| formula | symmetry | system | functional | remark | result |
|---|---|---|---|---|---|
| ZnAlBO4 | I-4 | +1.6% biaxial strain in the (001) plane | DFT-PBEsol | - | elastic strain energy 2.940 meV per atom; direction-averaged in-plane stress σ<sub>ip</sub> (positive for tension) 2.935 GPa |
| HgZnCdSe<sub>3</sub> | Cc | +2% strain applied along the [010] axis | DFT-PBEsol | - | elastic strain energy 1.668 meV per atom; stress along the uniaxial loading direction (positive for tension) 1.016 GPa |
| InAl<sub>2</sub>P<sub>3</sub> | I-4m2 | +3% axial strain along [001] at fixed cross-section | PET-OMat-S (machine-learned potential) | - | elastic strain energy 6.833 meV per atom; stress along the uniaxial loading direction (positive for tension) 3.229 GPa |
| 2H-silicon carbide | P6<sub>3</sub>mc | under +2.4% shear between [11-20] and [1-100] | GFN1-xTB (tight binding) | - | elastic strain energy 2.792 meV per atom; stress in shear 3.294 GPa |
| cubic perovskite strontium metasilicate | - | -1.6% strain applied along the [110] axis | DFT-PBEsol | - | elastic strain energy 3.442 meV per atom; stress along the uniaxial loading direction (positive for tension) -6.743 GPa |
| bct silicon | I4/mmm | -0.75% strain applied along the [001] axis | WC | - | elastic strain energy 0.616 meV per atom; stress along the uniaxial loading direction (positive for tension) -1.236 GPa |
| scandium oxysulfide | P-3m1 | -4.5% axial strain along [0001] at fixed cross-section | DFT-PBEsol | - | elastic strain energy 22.91 meV per atom; stress along the uniaxial loading direction (positive for tension) -12.35 GPa |
| Zn<sub>3</sub>Cd<sub>2</sub>In<sub>2</sub>S<sub>8</sub> | F222 | -3.6% (001) biaxial strain, out-of-plane dimension fixed | PET-OMat-S+D3(BJ) (machine-learned potential) | - | elastic strain energy 23.31 meV per atom; direction-averaged in-plane stress σ<sub>ip</sub> (positive for tension) -4.925 GPa |
| CaAgRhH6 | F-43m | +1.5% uniaxial strain along [001] | DFT-PBEsol | - | elastic strain energy 0.471 meV per atom; stress along the uniaxial loading direction (positive for tension) 1.105 GPa |
| ordered Cd<sub>0.75</sub>Hg<sub>0.25</sub>S<sub>0.5</sub>Se<sub>0.5</sub> | R3m | under +3.38% shear between [0001] and [11-20] | DFT-PBEsol | - | elastic strain energy 1.285 meV per atom; stress in shear 0.460 GPa |
| Mg3BN3 | P4/mmm | +3% biaxial strain in the (001) plane, other dimensions held | DFT (LDA) | - | elastic strain energy 17.49 meV per atom; direction-averaged in-plane stress σ<sub>ip</sub> (positive for tension) 8.244 GPa |
| ordered Sn<sub>0.5</sub>Ge<sub>0.5</sub>S<sub>0.75</sub>Se<sub>0.25</sub> | Cm | +2% (001) biaxial strain, out-of-plane dimension fixed | DFT-PBEsol | - | elastic strain energy 6.189 meV per atom; direction-averaged in-plane stress σ<sub>ip</sub> (positive for tension) 2.066 GPa |
| barium zirconate | I4/mcm | under +4.5% shear between [110] and [001] | rigid-ion Morse (force field) | doubtful | elastic strain energy 7.758 meV per atom; stress in shear 3.748 GPa |
| Sr2AlNbO6 | Fm-3m | +3% biaxial strain in the (111) plane | DFT (LDA) | - | elastic strain energy 24.07 meV per atom; direction-averaged in-plane stress σ<sub>ip</sub> (positive for tension) 10.97 GPa |
| lithium oxide | Fm-3m | +2.4% axial strain along [110] at fixed cross-section | DFT (LDA) | - | elastic strain energy 2.111 meV per atom; stress along the uniaxial loading direction (positive for tension) 4.366 GPa |
| rock-salt calcium oxide | Fm-3m | under +1.5% shear between [110] and [001] | DFT-r2SCAN | - | elastic strain energy 0.771 meV per atom; stress in shear 1.175 GPa |
| B4 zinc oxide | - | -1% strain applied along the [1-100] axis | optB88-vdW | - | elastic strain energy 0.417 meV per atom; stress along the uniaxial loading direction (positive for tension) -1.158 GPa |
| weberite-type La<sub>3</sub>TaO<sub>7</sub> | Cmcm | -2% strain applied along the [010] axis | DFT-r2SCAN | - | elastic strain energy 2.755 meV per atom; stress along the uniaxial loading direction (positive for tension) -2.973 GPa |
| Ge<sub>2</sub>SiN<sub>4</sub> | Fd-3m | biaxially strained by +2% in the (111) plane | PET-OMat-S (machine-learned potential) | - | elastic strain energy 13.81 meV per atom; direction-averaged in-plane stress σ<sub>ip</sub> (positive for tension) 11.09 GPa |
| Sr<sub>2</sub>PtH<sub>4</sub> | I4/mmm | biaxially strained by -2% in the (001) plane | LDA+SOC | - | elastic strain energy 3.792 meV per atom; direction-averaged in-plane stress σ<sub>ip</sub> (positive for tension) -2.308 GPa |
| ordered Sn<sub>0.5</sub>Si<sub>0.5</sub>O<sub>2</sub> | Cmmm | -1% strain applied along the [001] axis | PET-OMat-S (machine-learned potential) | - | elastic strain energy 1.156 meV per atom; stress along the uniaxial loading direction (positive for tension) -3.581 GPa |
| MoNi2Al | P4/mmm | +1.5% shear strain between [110] and [001] | PET-OMat-S (machine-learned potential) | - | elastic strain energy 1.273 meV per atom; stress in shear 2.148 GPa |
| Sr4HfPbO8 | P2/m | +2.25% shear strain between [001] and [010] | DFT-r2SCAN | - | elastic strain energy 1.540 meV per atom; stress in shear 1.438 GPa |
| MgHgZnSe<sub>3</sub> | P3m1 | biaxially strained by -2% in the (11-20) plane | r2SCAN+D4 | - | elastic strain energy 5.467 meV per atom; direction-averaged in-plane stress σ<sub>ip</sub> (positive for tension) -1.677 GPa |